{"compound": "SiHI3 on the (111) surface of copper", "method": "detailed balance with unit sticking on optB88-vdW//rev-vdW-DF2", "remark": "the same calculation in rev-vdW-DF2 missed its lab check on binding energies; some starts fell apart, so it may be short-lived", "log₁₀ of the desorption rate coefficient in s⁻¹ at 200 °C": 7.3, "log₁₀ of the desorption rate coefficient in s⁻¹ at 300 °C": 8.9, "log₁₀ of the desorption rate coefficient in s⁻¹ at 400 °C": 9.9}